DFT results

## H₂O₂ + SiH(SiH₃)₃ → SiH(OOH)(SiH₃)₂ + SiH₄ (in water), undissociated species, c = 1 mol/L, pure H2O as implicit solvent only
PBE0-D3(BJ)/SMD//B3LYP-D4 results
remark: checked against only a few measurements
Gibbs free energy of reaction at 25 °C: -23.1 kJ mol⁻¹